Calculated properties

otherwise clean Si0.25Ge0.75(001)-2×1, loss peak (mostly the Si-H stretch of SiH bonded to two Ge and Si) in the infrared difference spectrum (after less before, reacting groups only, field normal to the surface, 20 cm-1 line width) of the step H* + H* → H2(g) (at neighbouring atoms of two dimers in one row (Si-H and Si-H)), 2.5 nm² per periodic cell by r2SCAN+rVV10 (remark: the product may have lower forms) → vibrational frequency in the harmonic approximation 2162 1/cm
otherwise H-covered Si(001)-2×1, band of the bend of SiH bonded to three Si (2 modes per cell) at the reacting site after the step H2O(g) → OH* + H* (at the two atoms of one dimer (bare Si and bare Ge)), 2.4 nm² cell by r2SCAN+rVV10 (remark: the product may have lower forms) → intensity-weighted mean harmonic frequency 623 1/cm, harmonic freq. (deuterated, H → D) 461 1/cm
aminated m-HfO2(001) carrying 3.8 μ2-NH2 and 3.8 μ2-OH per nm², band of the O-H stretch of hydrogen-bonded OH bonded to two Hf (the higher in wavenumber of 2 such; one mode per cell) at the reacting site after the step N-H* + MoO2Cl2 → N-MoO2Cl* + HCl, 1.1 nm² per periodic cell by rev-vdW-DF2 (remark: such values missed their lab check in r2SCAN+rVV10; the product may have lower forms) → vibrational frequency in the harmonic approximation 2787 1/cm
adsorbate-free Rh(111), band of the Rh-C stretch of CH2 bonded to C and Rh (one mode per cell) at the reacting site after the step ZnEt2 → ZnEt* + Et*, 1.0 nm² per periodic cell by r2SCAN+rVV10 (remark: such values missed their lab check in r2SCAN+rVV10; the product may have lower forms) → vibrational frequency in the harmonic approximation 466 1/cm, harmonic freq. (deuterated, H → D) 424 1/cm